Simulation summary

monoclinic vanadium pentoxide (001) grown on chalcopyrite zinc tin antimonide (101) was studied in r2SCAN+rVV10 with HSE06 band edges, where its ΔEv (V2O5 relative to ZnSnSb2) equals -2.71 eV and its ΔEc (V2O5 relative to ZnSnSb2) equals -0.24 eV. Within r2SCAN+rVV10, P-4m2 AlInAs2(112) [zincblende (110)] on P63/mmc WSe2(0001) is found to have a work of separation W_sep of 0.25 J m-2, a shortest nearest-neighbor distance across the interface of 3.42 Å and a dipole-induced potential shift at the interface of 0.05 eV. Within r2SCAN+rVV10 with HSE06 band edges, tetragonal copper zinc germanium sulfide (110) grown on monoclinic arsenic telluride (001) is found to have a ΔEv (Cu2ZnGeS4 relative to As2Te3) of -0.73 eV and a ΔEc (Cu2ZnGeS4 relative to As2Te3) of 0.27 eV. Within r2SCAN+rVV10 with HSE06 band edges, orthorhombic Ca3GeO(121) grown on tetragonal AlGaAs2(100) [zincblende (110)] is found to have a ΔEv (Ca3GeO relative to AlGaAs2) of 1.33 eV and a ΔEc (Ca3GeO relative to AlGaAs2) of 0.19 eV. Within r2SCAN+rVV10 with HSE06 band edges, trigonal BaMg2Bi2(10-11) grown on orthorhombic magnesium orthosilicate (100) is found to have a ΔEv (BaMg2Bi2 relative to Mg2SiO4) of 4.72 eV and a ΔEc (BaMg2Bi2 relative to Mg2SiO4) of -1.49 eV. Within r2SCAN+rVV10, a film of orthorhombic strontium bismuth tantalate (110) on hexagonal molybdenum disulfide (0001) is found to have a work of separation W_sep of 0.33 J m-2, a shortest nearest-neighbor distance across the interface of 2.79 Å and a dipole-induced potential shift at the interface of 0.16 eV. a vertical zirconium nitride chloride/antimony triiodide heterostructure of monolayers was studied in r2SCAN+rVV10 with HSE06 band edges (remark: this method failed a lab check: barrier for holes), where its ΔEv (SbI3 relative to ZrNCl) equals 0.955 eV. a hexagonal holmium(0001)/trigonal InSiTe3(0001) Schottky contact was studied in r2SCAN+rVV10 with HSE06 band edges (remark: this method failed a lab check: a barrier's change between two metals on one substrate; 4f levels left out), where its Ec − EF at the interface equals 0.03 eV and its EF − Ev at the interface equals 0.85 eV. a film of hexagonal Ti2InN(0001) on hexagonal Al5C3N(0001) was studied in r2SCAN+rVV10 (remark: this method failed a lab check: work of separation), where its work of separation W_sep equals 2.09 J m-2. Within r2SCAN+rVV10, a film of cubic cadmium telluride (110) on rhombohedral KLaTe2(10-14) is found to have a work of separation W_sep of 0.44 J m-2, a shortest nearest-neighbor distance across the interface of 2.92 Å and a dipole-induced potential shift at the interface of 0.94 eV. Within r2SCAN+rVV10, P4/mmm BaNb4O6(100) on Fddd TiGe2(111) is found to have a work of separation W_sep of 2.10 J m-2, a shortest nearest-neighbor distance across the interface of 2.51 Å and a work function of BaNb4O6 minus that of TiGe2 of -1.10 eV. the nickel arsenide/cadmium sulfide (000-1) metal-semiconductor junction was studied in DFT (r2SCAN), where its energy per unit interface area equals 0.74 J m-2. Within DFT (r2SCAN), the rhodium silicide/silicon(110) metal-semiconductor junction, with interfacial Cl is found to have an energy per unit interface area of 0.98 J m-2. the ScNi2/gallium nitride (10-10) metal-semiconductor junction was studied in r2SCAN with HSE06 band edges (remark: this method failed its lab check), where its Ec − EF at the interface equals 1.08 eV and its EF − Ev at the interface equals 2.07 eV. Within r2SCAN+rVV10, Cmcm V2B3(111) on P21/m HfTe3(001) is found to have a work of separation W_sep of 0.99 J m-2, a shortest nearest-neighbor distance across the interface of 2.26 Å and a work function of V2B3 minus that of HfTe3 of -0.24 eV. Within DFT (r2SCAN), the VPt2/c-BN(110) metal-semiconductor junction is found to have an energy per unit interface area of 3.72 J m-2. Within r2SCAN+rVV10, a film of hexagonal Ta3AlC2(0001) on tetragonal dizirconium silicide (101) is found to have a work of separation W_sep of 4.03 J m-2, a shortest nearest-neighbor distance across the interface of 2.63 Å and a work function of Ta3AlC2 minus that of Zr2Si of 1.72 eV. Within r2SCAN+rVV10 with HSE06 band edges, a vertical hafnium disulfide/WTeS heterostructure of monolayers (remark: this method failed a lab check: barrier for holes) is found to have a ΔEv (WTeS relative to HfS2) of 0.828 eV. Within r2SCAN+rVV10 with HSE06 band edges, tetragonal AlGaAs2(100) [zincblende (110)] grown on tetragonal mercuric iodide (001) is found to have a ΔEv (AlGaAs2 relative to HgI2) of 0.62 eV and a ΔEc (AlGaAs2 relative to HgI2) of 0.60 eV. Within r2SCAN+rVV10, P6/mmm HfB2(10-11) on F-43m TaRuSb(110) is found to have a shortest nearest-neighbor distance across the interface of 2.28 Å and a dipole-induced potential shift at the interface of 0.08 eV. Within r2SCAN+rVV10, a film of rhombohedral nickel(II) sulfide (11-20) on tetragonal Ba2ZnN2(001) (remark: this method failed a lab check: work of separation) is found to have a work of separation W_sep of 1.18 J m-2. the palladium/In2AsP(001) metal-semiconductor junction was studied in r2SCAN with HSE06 band edges (remark: this method failed a lab check: a barrier's change between two contacts on one III–V crystal; this method failed a lab check: a barrier's change between two nitrides or other such compounds on Si or Ge), where its Ec − EF at the interface equals -0.11 eV and its EF − Ev at the interface equals 0.86 eV. copper(001)/strontium fluoride (111) was studied in r2SCAN+rVV10, where its metal–substrate distance equals 2.30 Å. Within r2SCAN+rVV10, F-43m SiGe(110) on C2/m PaOBr3(001) is found to have a work of separation W_sep of 0.23 J m-2, a shortest nearest-neighbor distance across the interface of 2.52 Å and a dipole-induced potential shift at the interface of -0.42 eV.